Simulation summary

With r²SCAN, we obtain for Ti2Ni2SiGe (P21/m) (remark: doubtful: the average over energy may be far from the value at the Fermi level itself, and can even change the other way) a density of states N(E) averaged over approximately E_F ± 0.4 eV of 0.483 states/eV per atom.
Calculations on ordered In0.5Al0.5P0.5As0.5 (Pmm2, orthorhombic) (under an applied pressure of 3 GPa) with PET-OMAD-S (machine-learned potential) yield a cell volume per atom of 23 Å³ per atom.